Calculated properties

GaScAl2O6 (R3) by DFT (PBEsol) -> mean electron mass 0.43 m_e
NaLiSb2Se4 (Cm), (010) surface, 8.6 Å film by DFT (PBEsol) -> mean distance to the nearest neighbour 2.609 Å, distance between the film's outermost nuclei 6.125 Å, shortest distance between two atoms 2.494 Å
LuTiB4 (Immm) by rev-vdW-DF2 (remark: doubtful: it includes the strain energy of another functional's geometry) -> energy of formation -0.87 eV/atom
Ga3AlP2As2 (Pm) by GW (G₀W₀@PBE) -> calculated band gap 1.92 eV